We ran MACE-MPA-0 (machine-learned potential) on HfFeAl5 (P4/mmm) (-1.2% biaxial strain in the (110) plane) and found that its volume is 15.6 Å³ per atom.
We ran PET-OMat-S (machine-learned potential) on CaFeOTe (P2_1/m) (under biaxial strain of +1% in the (001) plane) and found that its volume is 21.7 Å³ per atom.
When Ni6CuAgIn4 (I4/mmm) is calculated with vdW-DF2, the volume is 16.4 Å³ per atom.
When Al2PoTe2 (Imm2) is calculated with GGA-PBEsol, the volume is 32.1 Å³ per atom.
We ran mBEEF on pentacopper silicide (Cu5Si) (P-62m) and found that its volume is 11.4 Å³ per atom.
When PbTaNbO6 (P-1) (P-1 order with 33% unlike pairs) is calculated with SevenNet-l3i5 (machine-learned potential), the volume is 15.4 Å³ per atom.
When ordered Ta0.5Nb0.5HfSe3Te (P3m1) is calculated with r2SCAN+rVV10, the volume is 24.9 Å³ per atom.
We ran LDA on HfZrO4 (Cmmm) and found that its volume is 12.3 Å³ per atom.